{"compound": "reaction AlH(Me-amd)* → Al(Me-amd)* + H* on Al/Ir-terminated IrAl(110)", "system": "Me-amd: N,N'-dimethylacetamidinate", "method": "rev-vdW-DF2", "d(Al–H) at the transition state for the bond being cleaved [Å]": 3.00, "transition-state imaginary-mode wavenumber with immobile slab atoms, sign dropped [cm-1]": 331, "net Bader charge of the adsorbate at the transition state [e]": 1.15, "ΔZPE‡ (forward) [eV]": -0.07}